DFT results

Crystal  Case  Functional  Remark  Energy to desorb the etch product [eV]
bare rutile TiO2(110)  reaction Ti(tfac)4* + 4 H* (on O) → Ti vacancy holding 4 H + Ti(tfac)4(g) (tfac = trifluoroacetylacetonate) at a top Ti atom (originally bonded to 5 O), 1.15 nm² cell  r2SCAN+rVV10  not checked against measurements; crowded by its periodic images; sensitive to the slab's thickness  3.05
GaF3(01-12) carrying one additional GaF3 formula unit  reaction GaBr3* → GaBr3(g) at the added Ga atom (originally bonded to 6 F), 2.01 nm² supercell  rev-vdW-DF2//r2SCAN+rVV10  not checked against measurements  1.71